DFT results

Formula  Symmetry  Case  Functional  Result  observed
ordered SrHf0.5Zr0.5O3  P4/mmm  pressurized to 8 GPa  PET-MAD-S 1.6 (machine-learned potential)  atomic volume 13.5 Å3/atom  -
tetragonal potassium hexabromostannate  -  -1% uniaxial strain parallel to [100]  PBE  atomic volume 35.3 Å3/atom  -
GaN  P-6m2  at 10 GPa  PBEsol  electronic density of states near the Fermi level (within about 0.2 eV) 0.249 states/eV per atom; Fermi velocity averaged over the Fermi surface 4.947 10⁵ m/s; ΔH relative to P63/mmc 620.6 meV per atom  -
NbNO  I4_1md  (001) biaxial strain, ε = +1.5%  PBEsol  E_strained − E_unstrained 6.149 meV per atom; average in-plane stress (tensile positive) 5.246 GPa  -
YAlO3 (yttrium orthoaluminate)  R-3c  -  PBEsol  static relative permittivity 56.5  YAlO3 (phase not stated): static permittivity 16 (77 K, at 10 GHz)
Ni7AuIn4  P-6m2  -  MACE-MPA-0 (machine-learned potential)  atomic volume 15.0 Å3/atom  -
ordered In0.5Ga0.5Se  R3m  -  GW (G₀W₀@PBE)  calculated bandgap 1.11 eV  -
ordered TaAs0.5P0.5  Imm2  (100) biaxial strain, ε = +1.6%  PBEsol  calculated bandgap 0.00 eV  -